Simulation summary

formula	symmetry	case	method	remark	result
RaAg2SnSe4	I222, #23	neutral Se antisite on the Ag site, vs. pure elements, 32 atoms/cell	TM	doubtful: it includes the strain energy of another functional's geometry	ΔEf 0.60 eV
MgHf2C(11-20) slab	R3m, #160	4.9 Å slab	HSE06	doubtful: it includes the strain energy of another functional's geometry	surface energy per unit area 2.16 J m-2
Ni3Sn2(10-11) slab	R-3m, #166	17.6 Å slab	r²SCAN+rVV10	-	WF 4.61 eV
Au5Sn	R32	Be substituting for Sn, 1 in 4	HSE06	-	electronic DOS in a window of about ±0.4 eV centered on the Fermi energy 0.231 states/eV per atom
Ta3Al(010) slab	Cmcm, #63	9.5 Å slab	r2SCAN	-	average nearest-neighbor distance 2.760 angstrom; slab thickness between the outermost nuclei 7.233 angstrom; smallest interatomic separation 2.704 angstrom
Ba2Ca7	P-31m, #162	Hf substituting for Ca (next to 6 Ba and 6 Ca), 14.3% Hf-doped	vdW-DF2	-	electronic DOS in a window of about ±0.4 eV centered on the Fermi energy 1.631 states/eV per atom
Mg2ZrTiN4	P2/m	neutral N vacancy (next to 3 Mg, 1 Ti and 2 Zr), 48-atom cell, from the pure elements	PBEsol	-	ΔEf 3.00 eV
Cs2Rb2RhO4	Cm	-	HSE06	-	optical absorption threshold at 10 per micron 2.728 eV; optical reflectance for 589 nm light 12.68 %; refractive index n (λ = 589 nm) 2.106; k (589 nm) 0.000; refractive index n (λ = 193 nm) 2.057; k (193 nm) 0.484
CsRbSb2S4	C2	(100) surface, 7.9 Å film	PBEsol	-	surface energy per unit area 0.13 J m-2
Ta3Nb2Fe	Cmmm, #65	neutral Ta antisite on the Nb site, 24-atom supercell	r²SCAN+rVV10	doubtful	net spin magnetization integrated over the cell 2.269 μB
Sc8ZrN6	R-3, #148	-	r²SCAN+SOC	doubtful: it includes the strain energy of another functional's geometry	enthalpy of formation -1.75 eV/atom
TlNiO3 (thallium nickelate)	Pnma, #62	(100) slab, 8.0 Å slab	PET-OMat-S (machine-learned potential)	-	surface energy per unit area 0.92 J m-2